## MoZrHf₂Si₂ (space group Fmm2, #42)
TM results
electronic DOS in a window of about ±0.2 eV centered on the Fermi energy: 0.656 states/eV per atom

## Al₄GaP₅ (space group I4̄, #82), -0.8% biaxial strain parallel to (001)
DFT (PBEsol) results
volume per atom: 20 Å³/atom

## SnZrS₃Te (space group P3m1, #156)
r2SCAN+D3(BJ) results
formation energy from the elements: -1.1 eV/atom

## Sc₂Te (space group P4/nmm, #129)
TM results
calculated bandgap: 0.0 eV